Calculated properties

Compound & Symmetry & Case & Theory & Remark & net unpaired spin on all aluminum atoms combined [electrons] & net unpaired spin on all germanium atoms combined [electrons] & net unpaired spin on all hydrogen atoms combined [electrons] & net unpaired spin on all oxygen atoms combined [electrons] \\
\hline
α-aluminium oxide & #167 & H$_{\mathrm{i}}$–Ge$_{\mathrm{Al}}$, q = +1, S = 1/2, approximately C1 symmetry & r2SCAN on HSE06 geometries & this charge is never the stable one & 0.02 & 0.42 & 0.01 & 0.55 \\